Simulation summary

gallium monosulfide (GaS), two-dimensional structure, bilayer, 0° twist, S atop S by LDA → EA 4.1 eV
ordered In0.5Ga0.5Se, two-dimensional structure by PBEsol+D3(BJ) (remark: doubtful) → IP 5.9 eV
ordered Zr0.5Ti0.5Ge in Pmn21 by PW91 → E_form -0.7 eV/atom
BiScO3 in R3m by r2SCAN → hole effective mass (harmonic mean over directions) 1.652 m_e
Fe2NiPt in Pmmm by PBEsol → E_form -0.1 eV/atom
titanium(IV) telluride (TiTe2), two-dimensional structure by LDA → average DOS within approximately ±0.2 eV of the Fermi level 0.503 states/eV per atom
indium(II) telluride (InTe), two-dimensional structure, bilayer, 0° twist, Te atop Te by RPBE+D3(BJ) → IP 5.1 eV
Mn2Pt3Ni3 in Pmmm by PBE → average DOS within approximately ±0.4 eV of the Fermi level 0.901 states/eV per atom, spin polarisation of the electronic states near the Fermi level 18.15 %, largest atomic spin magnetic moment 3.375 μ_B
BiSbTe3, two-dimensional structure, bilayer, 0° twist, Te atop Te by HSE06 (remark: doubtful) → EA 4.1 eV
L10 NiPd in P4/mmm, 1 + 1 superlattice by RPBE → magnetization M 0.6 μ_B/atom
NbTiGe2 in Pmmm by PBEsol → calculated E_gap 0.0 eV
ordered LaAl0.5Ga0.5O3 in P4/mmm, SL with (m, n) = (1, 1) by MACE-MPA-0 (machine-learned potential) → Hill-averaged shear modulus G_H 108.5 GPa, VRH-averaged elastic modulus E 274.8 GPa, isotropic Poisson ratio (VRH) 0.267, speed of sound (longitudinal, polycrystalline) 7.096 km s⁻¹, S-wave velocity of the polycrystalline material 4.003 km s⁻¹, Debye temperature from elastic constants 586.6 K
LaLu2AlO6 in R3 by PBEsol → hole effective mass (harmonic mean over directions) 2.520 m_e
BiInSeTe2, two-dimensional structure by PBE+D3(BJ) (remark: doubtful) → IP 5.4 eV
CdMnS2 in P3m1 by AM05 → magnetization M 1.2 μ_B/atom
CoCuAl in P3m1 by PBE → magnetization M 0.4 μ_B/atom